Computed values

We ran rev-vdW-DF2 on an ordered monolayer of the carboxylic acid C11H5F17O2 (R-COOH → RCOO* + H*, R = 1H,1H,2H,2H-perfluorodecyl, H* on a surface anion) on bare wurtzite ZnO(101̄0) (remark: this kind of calculation missed its lab check) and found that its energetically most favorable coverage on a per-molecule basis (out of 1.99, 2.39 and 2.98) is 2.98 molecules/nm².

We ran optB86b-vdW on a 6-layer WS₂ polytype stacked AbA CaC BcB CaC AbA BcB (anion sites in capitals, lettered from the bottom) (sites lettered from the bottom, anions in capitals) (remark: not checked against measurements) and found that its interlayer distance between the facing atomic planes of layers 1 and 2 from the bottom is 3.067 Å, its interlayer distance between the facing atomic planes of layers 2 and 3 from the bottom is 3.065 Å, its interlayer distance between the facing atomic planes of layers 3 and 4 from the bottom is 3.065 Å, its interlayer distance between the facing atomic planes of layers 4 and 5 from the bottom is 3.065 Å and its interlayer distance between the facing atomic planes of layers 5 and 6 from the bottom is 3.067 Å.

We ran GGA-PBEsol on polar orthorhombic (Pca21) Hf0.5Zr0.5O2 with La on 6.25% of the cation sites, Gd on 6.25% of the cation sites and compensating vacancies on 3.12% of the O sites (stress-free, one quasi-random Hf14Zr14La2Gd2O62 cell) (remark: not checked against measurements; 4f levels left out) and found that its computed band gap (counting any defect levels) is 3.75 eV.

We ran rev-vdW-DF2 on the formation of 2 SiH₃* from Si₂H₆* on the Si termination of HfSi(210) (cell axes ordered b < c < a) and found that its length of the breaking Si-Si bond at the TS is 3.43 Å, its modulus of the imaginary harmonic frequency of the transition structure on a rigid slab is 124 cm-1, its net Bader charge on the adsorbate in the activated complex is -0.73 e and its ZPE correction to the forward barrier is -0.02 eV.

We ran r2SCAN+rVV10 on an unsupported 6-cation-layer (111) slab cleaved from ferroelectric o-Hf₀.₅Zr₀.₅O₂ (Pca21) (polar axis c, Hf and Zr in alternate planes, with 1 × (OH⁻ added on the positive face and H⁺ added on the negative face), doped with 1 Ge for Hf per 45 Å² cell, dopants in the outermost cation layer at the polarization's positive face) (remark: not checked against measurements) and found that its mean change on doping in the bond vectors of cation layer 1, counted from the polarization's positive face is 0.40 Å, its mean change on doping in the bond vectors of cation layer 2, counted from the polarization's positive face is 0.08 Å, its mean change on doping in the bond vectors of cation layer 3, counted from the polarization's positive face is 0.02 Å, its mean change on doping in the bond vectors of cation layer 4, counted from the polarization's positive face is 0.01 Å, its mean change on doping in the bond vectors of cation layer 5, counted from the polarization's positive face is 0.00 Å and its mean change on doping in the bond vectors of cation layer 6, counted from the polarization's positive face is 0.00 Å.

We ran r2SCAN meta-GGA on C_O-La_Zr in HfZrO₄ [Pc, no. 7] (an ordered alloy, in its lowest form at each charge) (remark: not checked against measurements) and found that its relaxation volume ΔV_rel of the 0 charge state is 15.6 Å^3.

We ran transition-state theory on HSE06-D3(BJ)//r2SCAN+rVV10 on the reaction O-SnI3* + H2O → O-SnI2(OH)* + HI (co-reactant's ligand exchange; following O-H* + SnI4 → O-SnI3* + HI; the grafted Sn is bonded to one O of the surface) on α-cristobalite SiO2(101) with 4.9 single silanols per nm² (1.63 nm² cell) (remark: r2SCAN+rVV10 missed its lab check on barriers; the products lie above the transition state; the saddle may be that of another motion) and found that its lg(r/s⁻¹) per vacant site for reaction from the gas phase at 100 °C and 1 Torr is -4.7, its lg(r/s⁻¹) per vacant site for reaction from the gas phase at 200 °C and 1 Torr is -3.6, its lg(r/s⁻¹) per vacant site for reaction from the gas phase at 300 °C and 1 Torr is -2.9, its lg(r/s⁻¹) per vacant site for reaction from the gas phase at 400 °C and 1 Torr is -2.5, its base-10 log of the elementary-step rate constant, in s⁻¹, from the adsorbed initial state at 100 °C is -2.3 and its base-10 log of the elementary-step rate constant, in s⁻¹, from the adsorbed initial state at 200 °C is 0.6.

When an ordered monolayer of the amine C12H27N (R-NH2 → RNH2*, R = dodecyl) on clean Ag(111) (3.97 molecules per nm², 2 per cell) is calculated with optB88-vdW on rev-vdW-DF2 geometries (remark: this kind of calculation missed its lab check; such changes were mostly too negative; noisy by about 0.05 eV), the overlayer-induced change in work function ΔW is -2.15 eV.

When an O atom (bonded to 2 Ga and 2 Zn; 3.94 Å from the defect) at interstitial H (charge +1; as a hydroxyl; nearest metals Ga at 2.3 Å, Zn at 2.4 Å, Ga at 2.4 Å, Ga at 2.6 Å and Zn at 2.7 Å) in amorphous Ga-Zn-O with Ga:Zn = 1:2 is calculated with LAK on r2SCAN geometries (remark: such values missed their lab check; a learned potential made the glass), the nuclear quadrupole coupling constant C_Q of ¹⁷O is -2.36 MHz.

We ran ωB97M-V//ωB97X-D3(BJ) on the gas-phase dissociation YCl3(NMe3)⁺ (in loosely held pieces) → YCl2(NMe3)⁺ + Cl (remark: not checked against measurements) and found that its dissociation energy D_0 is 2.13 eV.

When an O atom (bonded to 1 Ga and 2 Zn; 2.95 Å from the defect) at interstitial H (charge -1; as H on metal; nearest metals Zn at 1.6 Å, Zn at 1.6 Å, Ga at 2.7 Å, Ga at 3.0 Å and Ga at 3.4 Å) in amorphous Ga-Zn-O with Ga:Zn = 1:1 is calculated with r2SCAN meta-GGA (remark: such values missed their lab check; a learned potential made the glass; usually not the lowest form at this charge; includes a lasting rearrangement of the glass), the nuclear quadrupole coupling constant C_Q of ¹⁷O is 5.34 MHz and the quadrupolar asymmetry parameter η_Q is 0.38.

We ran LC-ωPBE-D3(BJ)/SMD//B3LYP-D4 on the aqueous hydrolysis of the silicon model compound Si(SiH₃)(OH)₂-SiH₃ at the Si-Si bond (4 further explicit waters, in pure water, direct path with no adduct) (remark: this method missed its lab check) and found that its effective activation Gibbs energy at 25 °C (maximum rise above the lowest preceding minimum, reactants included) is 102.1 kJ/mol and its log10 of the Eyring rate constant per bond (s⁻¹) in pure water at 25 °C is -5.1.

We ran PBEsol on HSE06 geometries on B_Si-Be_Si in 4H-SiC (4H polytype, charge 0, spin 1/2, on the hexagonal site of Si and the hexagonal site of Si, about C1 symmetry, nucleus: Be with 3 C at 1.77 to 1.82 Å, part of the defect, 1.82 Å from the atom with the most spin) (remark: the cell is far too small for this state) and found that its ⁹Be Fermi contact parameter is 0.59 MHz, its axial hyperfine constant (A∥ − a_iso)/2 of the ⁹Be nucleus is -0.44 MHz, its ⁹Be quadrupole coupling constant is 2.00 MHz and its net spin within the atom's Voronoi cell is 0.014 electrons.

When Pd_Cd in greenockite (CdS) (with the pure elements as reservoirs) is calculated with r2SCAN+rVV10 with HSE06 band edges (remark: not checked against measurements), the formation energy ΔE_f with the Fermi level at the center of the bandgap is 2.58 eV and the favoured charge state with the Fermi energy at the middle of the band gap is 0.00 e.

When gaseous LaH(iPr)2 (name: hydridodiisopropyllanthanum) is calculated with binary-encounter-Bethe (BEB) theory on Hartree-Fock orbitals with an ωB97M-V threshold (remark: not checked against measurements), the maximum total electron-impact ionization cross section is 23.3 Å² and the electron energy at the ionization cross section maximum is 68 eV.

When O_i near the a-HfO₂/a-In₃GaZn₂O₈ interface (4.3 Å into the amorphous In3GaZn2O8 from interface 2, bonded to 1 In + 2 O at charge +2, bonded to 3 In + 1 Zn at charge -2, Fermi level at the VBM of amorphous In3GaZn2O8, against O2 molecules) is calculated with HSE06 hybrid DFT (remark: one site in one model; not checked against measurements), the formation energy of the 0 charge state is 1.16 eV.

When the wet-etch reaction in which aqueous H₃PO₄ cleaves the P-O bond of PO(OH)₂-OPO(OH)₂ (a molecular model of phosphosilicate glass) (3 further explicit waters, etchant at 1 mol/L, associative path) is calculated with LC-ωPBE-D3(BJ)/SMD//B3LYP-D4 (remark: this method missed its lab check; the change with temperature is unreliable), the log10 of the Eyring rate constant per bond (s⁻¹) at 80 °C and 1 M etchant is -3.1 and the log10 of the Eyring rate constant per bond (s⁻¹) at 160 °C and 1 M etchant is -0.3.

We ran rev-vdW-DF2 on an ordered monolayer of the carboxylic acid C7HF5O2 (R-COOH → RCOO* + H*, R = pentafluorophenyl, H* on a surface anion) on unfunctionalized GaN(101̄0) (3.04 molecules per nm², 1 per cell) (remark: this kind of calculation missed its lab check; such changes were mostly too negative) and found that its work function change upon coating (vacuum level shift, no band bending) is -0.37 eV.

We ran HSE06 on r2SCAN+rVV10 geometries on an unsupported 2-cation-layer (010) slab cleaved from ferroelectric o-ZrO₂ (Pca21) (polar axis c, with 2 H2O taken up on each face per 27 Å² cell) (remark: not checked against measurements) and found that its relative energy ΔE taking the bulk m-phase (P21/c) and isolated H₂O at 0 K as zero is 18.7 meV per cation.

When Sn_Al in α-Al₂O₃ [R3̄c, no. 167] (charge -1) is calculated with HSE06 (partly with r2SCAN force constants) + T-matrix (remark: not checked against measurements; the defect's scattering is probably a little low; a charged defect's resonance can depend on the cell's size), the lowest phonon scattering resonance frequency (sharp or broad) from phase-shift analysis is 3.5 THz.

When an In atom (with a share of the trapped electrons; neighbours O at 2.17, 2.17, 2.25 and 2.33 Å; nearest metal In at 2.91 Å; 2.66 Å from the defect) at an O vacancy holding one H (charge -1; as H on metal; the missing O was bonded to 3 In and 1 Ga; nearest metals In at 1.9 Å, In at 2.0 Å, Ga at 2.1 Å, In at 2.7 Å and Ga at 3.7 Å) in amorphous In-Ga-O with In:Ga = 3:1 is calculated with r2SCAN ΔSCF (remark: not checked against measurements; a learned potential made the glass; it may ionize in a larger cell; metals trap two of the electrons, and in HSE06 such forms are almost never as stable as charge +1; without the cell's charged background, about 0.2 eV higher per unit of positive charge), the In 3d core-level binding energy shift relative to the In average in the defect-free film is -0.33 eV.

When an O vacancy with added N near the interface of amorphous Al2O3 on bixbyite In2O3(001) (4.7 Å into the bixbyite In2O3 from interface 1) is calculated with HISS (remark: one site in one model; shallow levels aren't counted; the passivant doesn't stay bonded at the defect; the defect moves or rebonds away from this site; includes a wider rearrangement of the stack; a more oxidized form may be more stable), the energetically favored charge state for a Fermi energy at the top of the bixbyite In₂O₃ valence band is 5 e.

We ran r2SCAN+rVV10 on the etch step *RuO + *F → RuOF(g) (the Ru is an adatom, and takes F from the terrace) on Ru(10-10) with 4.4 F per nm² on its terrace (0.92 nm² cell) (remark: r2SCAN+rVV10's magnetism here may be an artefact; the open-shell product is less sure) and found that its ΔZPE for the step to the separated products is -0.04 eV.

We ran r2SCAN meta-GGA on an O atom (bonded to 3 In; 3.12 Å from the defect) at an O vacancy holding one H (charge +1; as H on metal; the missing O was bonded to 2 In and 1 Ga; nearest metals Ga at 1.7 Å, In at 2.2 Å, In at 2.3 Å, In at 3.6 Å and In at 3.7 Å) in amorphous In-Ga-O with In:Ga = 1:1 (remark: not checked against measurements; a learned potential made the glass; without the cell's charged background, about 0.2 eV higher per unit of positive charge; with the core hole its sign may differ) and found that its initial-state O 1s core-level binding energy shift relative to the O average in the defect-free film is -0.30 eV and its O 1s binding energy shift without final-state effects, relative to the same atom in the absence of the defect is -0.01 eV.